crystal, symmetry, system, method, remark, result
MgO, Fm-3m, "C on O's site, charge 0, spin 1, about D3d symmetry", r2SCAN on HSE06 geometries, -, net unpaired spin on all carbon atoms combined 1.44 electrons; net unpaired spin on all magnesium atoms combined 0.25 electrons; net unpaired spin on all oxygen atoms combined 0.31 electrons
alpha-quartz SiO2, P3221, "C on O's site next to Mg on Si's site, charge -1, spin 1/2, about C1 symmetry", PBEsol on HSE06 geometries, -, net unpaired spin on all carbon atoms combined 0.71 electrons; net unpaired spin on all magnesium atoms combined 0.01 electrons; net unpaired spin on all oxygen atoms combined 0.20 electrons; net unpaired spin on all silicon atoms combined 0.08 electrons
4H-SiC, -, "O_C–H_i pair, 4H, quasi-cubic C site, q = 0, S = 1/2, approx. C1 symmetry", r2SCAN on HSE06 geometries, this charge is never the stable one, net unpaired spin on all carbon atoms combined 0.18 electrons; net unpaired spin on all hydrogen atoms combined 0.08 electrons; net unpaired spin on all oxygen atoms combined 0.06 electrons; net unpaired spin on all silicon atoms combined 0.68 electrons
cubic diamond (C), -, "Cl_C, charge -1, spin 1, about C2v symmetry", DD-PBE0 on HSE06 geometries, -, net unpaired spin on all carbon atoms combined 1.63 electrons; net unpaired spin on all chlorine atoms combined 0.37 electrons